DFT results

LiOSTl in P4/nmm | DFT (LDA) (remark: doubtful) | density of states within about 0.2 eV of the Fermi energy: 0.114 states/eV per atom
alpha-titanium monoxide | SCAN | density of states within about 0.2 eV of the Fermi energy: 0.239 states/eV per atom
Co₂Mn₂N in P4/mmm, under biaxial strain of +1% in the (110) plane | WC | density of states within about 0.2 eV of the Fermi energy: 1.308 states/eV per atom | spin polarisation of the electronic states near the Fermi level: 2.60 % | largest atomic spin magnetic moment: 1.787 μ_B
BaSrCoO3 in Imm2, at 3 GPa | DFT (PBE) | density of states within about 0.2 eV of the Fermi energy: 0.699 states/eV per atom | spin polarisation of the electronic states near the Fermi level: -83.21 % | largest atomic spin magnetic moment: 1.311 μ_B
MoTa₂ in Fmmm | DFT (PBE) | density of states within about 0.2 eV of the Fermi energy: 0.900 states/eV per atom | average Fermi velocity: 5.624 10⁵ m/s
Co₂Ir in C2/c, under biaxial strain of -1.5% in the (001) plane | DFT (PBE) (remark: doubtful) | density of states within about 0.2 eV of the Fermi energy: 1.401 states/eV per atom | E_strain: 8.742 meV atom⁻¹
Lu3ZrS4 in Pm-3m | DFT (PBE) (remark: doubtful) | density of states within about 0.2 eV of the Fermi energy: 0.586 states/eV per atom
MoN₂Nb in P3̄m1 | DFT (PBEsol) | density of states within about 0.2 eV of the Fermi energy: 0.441 states/eV per atom